bare GaN (10-10) substrate, surface Ga atom (bonded to 3 N, and to Cl of the adsorbate; 0.2 Å below the adsorbate-free surface's top heavy atom; one of 2 alike) beside reacted SiHCl3 (split into Cl2HSi (on Ga and N) and Cl (on Ga)), adsorbate coverage of 1.01 per nm² / r2SCAN on r2SCAN+rVV10 geometries (remark: other products may be lower) / Bader charge of Ga (ground state) 1.57 e / Bader charge of Ga (with the core hole, counting its charge) 1.88 e / range of the initial-state Ga 2p3/2 shifts over the like atoms (highest less lowest) 0.30 eV